Formula, Symmetry, Functional, Result
Ta3MoNi2, "Fmm2, No. 42", "r²SCAN, from the Fermi surface", mean plasma frequency 3.34 eV
Pb3Se2S, Pnma, r²SCAN+rVV10, net magnetic moment μ 0.00 Bohr magnetons per atom
Cu15O16, "C2/m, No. 12", r2SCAN meta-GGA, modulus of elasticity in shear 29 GPa; Young's modulus E 82 GPa
Mg7Ni4V4O17, P-1, HSE06 hybrid DFT, E_form -2.44 eV atom⁻¹